| formula | space group | system | theory | result |
|---|---|---|---|---|
| TiTaPt4Zn2 | P4/mmm, tetragonal | - | DFT (r2SCAN) | crystal density 15.81 g/cm3; signed distance to the hull of all other phases (positive above) 59 meV per atom; cohesive energy (E_coh) 5.53 eV/atom; density of states at the Fermi energy 0.54 per eV per atom |
| CaPb2SnTe4 | R-3m | - | hybrid DFT (HSE06) | average volume per atom 33.6 Å³/atom |
| KBaCu2Sb2 | Pnnm, orthorhombic | - | r2SCAN+rVV10 | net spin moment 0.00 μ_B/atom |
| Sr2AgInAsPH2 | R3m, rhombohedral | - | DFT (r2SCAN) | modulus of elasticity in shear 27 GPa; elastic modulus 67 GPa |
| CuGaSeS | I212121, orthorhombic | - | DFT (r2SCAN) | lattice thermal conductivity κa at 300 K from r2SCAN BTE calculations 6.92 W/m-K; κ_lat,b (300 K, BTE, r2SCAN) 7.27 W/m-K; κL,c(300 K) from DFT (r2SCAN) + phonon BTE 7.16 W/m-K; phonon MFP at 50% of cumulative κL at 300 K from the Boltzmann transport equation with r2SCAN 175.0 nm; direction-averaged phonon thermal conductivity of the isotopically pure crystal at 300 K from the Boltzmann transport equation with r2SCAN 7.17 W/m-K; Γ_4ph/Γ_total of heat-carrying phonons at 300 K (r2SCAN, BTE) 12.7 % |
| MnPtO4 | P21212, orthorhombic | - | r2SCAN+U | maximum local moment m_max 2.61 μB; magnetisation μ0M 0.00 T; ferromagnetic stabilization energy relative to the lowest competing magnetic order -3 meV per magnetic atom |
| BaCu2GeTe4 | P3121, trigonal | temperature: 600, bands: hse06, carriers: electrons, doping: 19 | perturbation theory (r2SCAN) | optical dielectric constant (AMSET input) 11.3 |
| (110) L10 PdZn surface | P4/mmm, tetragonal | - | DFT (r2SCAN) | surface energy σ 1.50 J/m2 |
| MgAl2SiAs4 | Pmn21, orthorhombic | temperature: 300 | Boltzmann equation in r2SCAN | average lattice thermal conductivity at 300 K (r2SCAN) 28.3 W/m-K; minimum over directions of the lattice thermal conductivity κl at 300 K from r2SCAN Boltzmann transport 28.11 W/m-K; ratio of largest to smallest principal lattice thermal conductivity at 300 K from the phonon Boltzmann equation at the r²SCAN level 1.01; r2SCAN Boltzmann-equation mean phonon linewidth relative to frequency at 300 K 0.45 %; off-diagonal fraction κOD/κL at 300 K (BTE, r2SCAN) 0.30 % |
| CaPd6CdC | P4mm, tetragonal | - | DFT (r2SCAN) | average volume per atom 15.5 Å³/atom |
| ScGa3S6 | P-31c | - | fully quasi-harmonic phonons in HSE06 (with r2SCAN's k-mesh correction) | directionally averaged coefficient of linear thermal expansion at 300 K from HSE06 within the full quasiharmonic approximation 11.7 10⁻⁶/K |
| NaSiC2 | F-43m, cubic | - | DFT (r2SCAN) | bulk modulus 81 GPa |